{"compound": "Mg(N3)2", "space_group": "Fddd", "method": "r²SCAN with independent particles and HSE06's gap, at 589 nm", "birefringence at 589 nm, if that lies below the direct gap": 0.634, "refractive index at 589 nm, if that lies below the direct gap": 1.63}
{"compound": "Zn₂GaO₂N", "space_group": "Cmc2₁", "method": "r²SCAN with independent particles and HSE06's gap, at 589 nm", "birefringence at 589 nm, if that lies below the direct gap": 0.028, "refractive index at 589 nm, if that lies below the direct gap": 2.13}
{"compound": "ilmenite-type CaSnO₃", "method": "r²SCAN with independent particles and HSE06's gap, at 589 nm", "birefringence at 589 nm, if that lies below the direct gap": 0.040, "refractive index at 589 nm, if that lies below the direct gap": 1.87}
{"compound": "InGa₃N₄", "space_group": "Cm", "method": "r²SCAN with independent particles and G0W0's gap, at 589 nm", "birefringence at 589 nm, if that lies below the direct gap": 0.035, "refractive index at 589 nm, if that lies below the direct gap": 2.44}
{"compound": "TaO(PO₄)", "space_group": "Pnma", "method": "r²SCAN with independent particles and HSE06's gap, at 589 nm", "birefringence at 589 nm, if that lies below the direct gap": 0.059, "refractive index at 589 nm, if that lies below the direct gap": 1.83}
{"compound": "BiMg₂O₂(AsO₄)", "space_group": "Cmcm", "method": "r²SCAN with independent particles and HSE06's gap, at 589 nm", "birefringence at 589 nm, if that lies below the direct gap": 0.080, "refractive index at 589 nm, if that lies below the direct gap": 1.89}
{"compound": "garnet-type Sr₃Y₂Ge₃O₁₂", "method": "r²SCAN with independent particles and HSE06's gap, at 589 nm", "birefringence at 589 nm, if that lies below the direct gap": 0.000, "refractive index at 589 nm, if that lies below the direct gap": 1.81}